crystal & symmetry & theory & formation energy from the elements [eV atom⁻¹] & measured \\
\hline
Cr₂CaO₄ spinel & - & r²SCAN+U & -2.64 & Cr2CaO4 (phase not stated): formation enthalpy -1830 kJ/mol (298 K) \\
Bi2MoO6 & Pca21 & r²SCANh & -1.70 & - \\
In₄GeS₄ & #205 & r²SCANh & -0.67 & - \\
CaBiO2Cl & Pnma & HSE06+D3 & -2.11 & - \\
CoWTe4 & P21/m & r²SCAN+rVV10 & -0.11 & - \\
ReVS₄ & #57 & r²SCAN+rVV10 & -0.92 & - \\
Al₂Te₃ & #36 & DFT (r2SCAN) & -0.51 & Al2Te3 (phase not stated): formation enthalpy -78 kcal/mol (298 K, combustion microbomb calorimetry) \\
Cu₂CaNaH₆ & #123 & DFT (r2SCAN) & -0.25 & - \\
IrTe2 & P-3m1 & vdW-DF-cx & -0.23 & - \\
Ga₂InP₃ & #44 & r²SCAN+rVV10 & -0.45 & - \\
OsW₂N & #187 & DFT (r2SCAN) & -0.11 & - \\
Ca6Sn2NCl & Fm-3m & DFT (r2SCAN) & -1.18 & - \\
Ga₃ScO₅ & #12 & hybrid DFT (HSE06) & -2.30 & - \\
WTiO₅ & #2 & hybrid DFT (HSE06) & -2.54 & - \\
PdNiO₃ & #161 & r²SCAN+U & -0.83 & - \\
V₂PdRa₂O₈ & #12 & DFT (r2SCAN) & -2.61 & - \\
CrFeBi₂O₆ & #146 & DFT (r2SCAN) & -1.66 & - \\
Pt₄SrP₆ & #15 & DFT (r2SCAN) & -0.93 & - \\
Re₄VTa₂Hf & #166 & DFT (r2SCAN) & -0.43 & - \\
Hg2TeF5 & Cm & DFT (LDA) & -1.71 & - \\
V₃Mg₂Pb₂KO₁₂ & #142 & r²SCAN+U & -2.41 & - \\
NiBiO₃ & #14 & DFT (r2SCAN) & -1.08 & - \\
TeO₂ & #136 & hybrid DFT (HSE06) & -0.56 & TeO2 (P41212): formation enthalpy -77.1 kcal/mol (298 K) \\
Hg₃TeO₆ & #230 & r²SCAN+rVV10 & -0.69 & - \\